Calculated properties

- PbInTeI in Pmm2: r²SCAN+rVV10 density ρ 6.49 g/cm^3, E_compound − E_competing phases 98 meV/atom, atomization energy per atom 2.84 eV/atom, electronic DOS g(EF) 0.02 per eV per atom
- SrMoO3 (strontium molybdate(IV)) in C2/c: r²SCAN enthalpy of formation -2.6 eV/atom [lab value: SrMoO3 (Pm-3m): formation enthalpy -2.65 eV/atom (298 K)]
- BaSO4 (barium sulfate) in P-43m, (100) face: r²SCAN specific surface energy 0.4 J/m²
- Ba2Sb2Te3 in R-3m: rev-vdW-DF2 enthalpy of formation -0.9 eV/atom
- LuUOs4 in F-43m: r²SCAN maximum local magnetic moment 1.68 μ_B, magnetic polarization J 0.00 T, magnitude of the spin polarisation P at the Fermi energy 0.00 %, E(lowest non-FM order) − E(FM) -56 meV per magnetic atom
- In4BiAs3 in I-42m: r²SCAN+rVV10 magnetization M 0.0 μB/atom
- Bi5O7I in Ibca: r²SCAN+D4 density ρ 8.43 g/cm^3, E_compound − E_competing phases -10 meV/atom
- ordered Zr0.25Ti0.75N in Cmmm: r²SCAN+DMFT at 600 K with a fixed double counting magnetic-ion share of the DMFT DOS at the gap edge where that share is smaller (0 if gapless or if a wide band sets the gap) 0.00 %
- Cu2NiF8 in Pbcn: r²SCAN+U density ρ 4.79 g/cm^3, E_compound − E_competing phases 31 meV/atom
- CoAl2 in P-3m1: r²SCAN enthalpy of formation -0.3 eV/atom
- La6CoIn2(110) in I4/mmm, non-spin-polarized: r²SCAN work function 2.8 eV
- chair graphane (CH): r²SCAN atomic volume 7 Å³/atom